DFT results

## monoclinic LuInGaAlO6 in No. 8, uniaxial [010] strain of +1.2%
PET-OMAD-S (machine-learned potential) results
energy relative to the unstrained cell: 0.740 meV/atom
uniaxial stress, positive in tension: 1.706 GPa

## rhombohedral InGaAsSb in No. 160, (0001)-plane biaxial strain: +2.4%
PBE+D3(BJ) results
volume: 29.9 Å³/atom